Calculations on the gas-phase insertion ScBr3 + SiCl2 → Sc(SiBrCl2)Br2 with ωB97X-D3(BJ) (remark: the bond is only partly broken in the product) yield a Sc···Br distance for the cleaved bond in the product of 2.58 Å, a Mayer bond order of the broken Sc-Br bond in the product of 0.65, a length of the newly formed Sc–Si bond in the product of 2.63 Å, a Mayer bond order of the new Sc-Si bond in the product of 0.71, a length of the newly formed Si–Br bond in the product of 2.49 Å and a Mayer bond order of the new Si-Br bond in the product of 0.64. Calculations on gaseous ScBr2(NH2)⁻ (doublet, anion of: amidodibromoscandium) with ωB97X-D3(BJ) yield a Sc(center)–Br(ligand) distance of 2.571 Å, a r(Sc-N) of 2.044 Å, a Br-Sc-Br bond angle of 127 degrees and a Br–Sc–N valence angle of 116 degrees.